pristine Mo(110), surface Mo atom (bonded to 2 H and 10 Mo, and to 2 C of the adsorbate; level with the adsorbate-free surface's top heavy atom) beside reacted SiH3(NEt2) (split into C4H11NSi (on Mo) and 2 × H (on Mo)), surface coverage 0.89 nm⁻² by PBEsol ΔSCF on r2SCAN+rVV10 geometries (remark: its lab check passed, but had no case like this; other products may be lower) => Mo 3d5/2 binding energy (referenced to the Fermi level, calibrated to one measured line) 227.92 eV, Mo 3d5/2 core-level shift with respect to the substrate line 0.02 eV